Computed values

## AgInTe2 [P3m1]
GGA-PBEsol results
D(E) averaged from about 0.2 eV below to about 0.2 eV above E_F: 0.175 states/eV per atom

## SnCd2Zn2Te5 [R3m]
HSE results
calculated minimum vertical band gap: 1.433 eV

## Ca2AuSb [Fm-3m]
optB86b-vdW results
calculated electronic band gap: 0.26 eV

## LiCu2SbS4 [I-42m]
r²SCAN results
atomic volume: 20.1 Å³/atom

## YBiSbInO6 [R3, #146], at 2 GPa
r2SCAN+D3(BJ) results
remark: without LO-TO splitting
highest optical phonon frequency at Γ: 665 cm-1

## ZrTiV2S8 [C2/m, #12]
PBEsol+DMFT results
largest screened d-shell local moment in the paramagnetic phase: 0.759 Bohr magnetons
max. instantaneous d moment: 1.877 Bohr magnetons
quasiparticle mass enhancement factor m*/m_b: 1.574

## NaLa2FeO6 [R-3]
GGA-PBEsol results
atomic volume: 12.1 Å³/atom

## A15 Ta3Au, +1% (001) biaxial strain
MACE-MPA-0 (machine-learned potential) results
E_strain: 3.309 meV per atom
half-trace of the in-plane stress tensor (compression negative): 3.016 GPa

## CaMn2NAs [Cmcm, #63]
SevenNet-l3i5 (machine-learned potential) results
remark: without LO-TO splitting
highest optical phonon frequency at Γ: 837 cm-1

## CaWSe4 [I41/a]
LC-ωPBE+SOC results
calculated electronic band gap: 5.37 eV

## Co2ZrGe2 [I4/mmm], +0.8% biaxial strain in the (110) plane
optB88-vdW results
D(E) averaged from about 0.2 eV below to about 0.2 eV above E_F: 0.646 states/eV per atom

## LiFeI4 [I-4, #82]
HSE results
net magnetic moment μ: 0.00 μ_B/atom

## InN, [1-100], [0001] shear strain component = +4.5%
r²SCAN results
⟨d_NN⟩: 2.160 Å
shortest In nearest-neighbour distance: 2.160 Å
largest In–ligand distance in the first coordination shell: 2.174 Å

## TiIr2In [Fm-3m, #225]
LDA results
calculated electronic band gap: 0.00 eV

## Bi3AsSe6 [R3m, #160]
r2SCAN+D3(BJ) results
remark: without LO-TO splitting
highest optical phonon frequency at Γ: 208 cm-1

## Hf2TiMnAl3 [P6mm, #183], [11-20] axis strained by +2%, remaining dimensions unchanged
r²SCAN results
remark: doubtful
D(E) averaged from about 0.2 eV below to about 0.2 eV above E_F: 0.452 states/eV per atom
near-E_F spin polarization: 36.55 %
largest local magnetic moment (spin contribution): 3.466 Bohr magnetons
E_strain: 4.117 meV per atom
uniaxial stress (+ tensile, − compressive): 3.723 GPa

## AgSn2Br5 [C2/c, #15]
LDA results
remark: doubtful
direction-averaged hole mass m_h (harmonic mean): 1.580 m₀

## SrP2O6 [C2/m, #12]
PBEsol+U results
direction-averaged hole mass m_h (harmonic mean): 2.570 m₀

## InBiS2 [C2/m, #12], at 4 GPa
HSE results
atomic volume: 24.1 Å³/atom

## Sr3Y2O6 [I4/mmm]
r²SCAN results
lowest optical-branch frequency at the BZ center (negative for an imaginary mode): -94.30 cm-1
average high-frequency dielectric constant: 3.620
mean long-wavelength refractive index: 1.903
signed birefringence (n_ε − n_ω): 0.034

## LaInTe [P4/nmm, #129]
WC results
D(E) averaged from about 0.2 eV below to about 0.2 eV above E_F: 0.866 states/eV per atom

## MgCd4S5 [I-4, #82]
GGA-PBEsol results
direction-averaged hole mass m_h (harmonic mean): 0.369 m₀
Hill shear modulus: 17.62 GPa
Hill Young's modulus E_H: 48.18 GPa
C11: 79.34 GPa
C12: 48.06 GPa
C13: 53.98 GPa

## Sm2ZnAl [Cmmm, #65]
N12 results
net magnetic moment μ: 2.93 μ_B/atom

## NaPN2 [I-42d], on the lattice of CuPN2
r²SCAN results
lowest optical-branch frequency at the BZ center (negative for an imaginary mode): 182.6 cm-1
average high-frequency dielectric constant: 3.721
mean long-wavelength refractive index: 1.929
signed birefringence (n_ε − n_ω): 0.099

## PdNiSi [P4/nmm], on the lattice of PdNiGe
r²SCAN results
resistivity ρ at 300 K: 13.0 μΩ-cm

## Ba2YAuO6 [Fm-3m, #225]
HSE results
remark: doubtful: it includes the strain energy of another functional's geometry
E_form: -2.13 eV atom⁻¹

## La2ScSi2 [Immm, #71]
GGA-PBEsol results
resistivity ρ at 300 K: 60.4 μΩ-cm

## antiperovskite Sc3InN [Pm-3m]
WC results
D(E) averaged from about 0.2 eV below to about 0.2 eV above E_F: 0.464 states/eV per atom

## Li2HgSiSe4 [I-4, #82]
PET-MAD-S 1.6 (machine-learned potential) results
Hill shear modulus: 15.56 GPa
Hill Young's modulus E_H: 40.61 GPa
C11: 48.03 GPa
C12: 24.31 GPa
C13: 29.75 GPa
C33: 49.21 GPa

## MoPt3Al2 [P4/mmm, #123], in the MoRh3Al2 lattice
r²SCAN results
⟨d_NN⟩: 2.585 Å
avg. 1NN shell distance (Pt site): 2.745 Å

## Ti2Ru3IrAl2 [P4/mmm, #123]
HSE12s+SOC results
D(E) averaged from about 0.2 eV below to about 0.2 eV above E_F: 0.218 states/eV per atom

## Pd2NiGa [P4/mmm, #123]
GGA-PBEsol results
ρ_calc: 10.65 g/cm³
⟨d_NN⟩: 2.624 Å
lattice constant a: 3.880 Å
unit cell dimension c: 3.533 Å
⟨d⟩ from the Pd site to its 8 NNs: 2.624 Å